At the r2SCAN level, Ir_Ru substitutional defect in amorphous Ru50Zr50 (averaged over sites) (remark: not checked against measurements; a learned potential made the glass; sites were chosen for an easy hop of the host's atom) shows an energy gained on bringing a Ru vacancy from far away to a neighbouring site of 0.03 eV and an activation barrier for a jump into an adjacent vacant Ru site of 1.14 eV. At the RPBE on r²SCAN geometries level, Ge_Ru substitutional defect in amorphous Ru50Ta50 (averaged over sites) (remark: not checked against measurements; a learned potential made the glass; only 1 site gave a value; sites were chosen for an easy hop of the host's atom) shows an energy gained on bringing a Ru vacancy from far away to a neighbouring site of 0.22 eV and an activation barrier for a jump into an adjacent vacant Ru site of 0.89 eV. According to r2SCAN, Cu_Ru substitutional defect in amorphous Ru72B28 (averaged over sites) (remark: not checked against measurements; a learned potential made the glass; some hops differ from the host atom's; sites were chosen for an easy hop of the host's atom) has an energy gained on bringing a Ru vacancy from far away to a neighbouring site of 0.04 eV. According to RPBE on r²SCAN geometries, Si_Ru substitutional defect in amorphous Ru70Ta30 (averaged over sites) (remark: not checked against measurements; a learned potential made the glass; sites were chosen for an easy hop of the host's atom) has an energy gained on bringing a Ru vacancy from far away to a neighbouring site of 0.12 eV and an activation barrier for a jump into an adjacent vacant Ru site of 0.32 eV.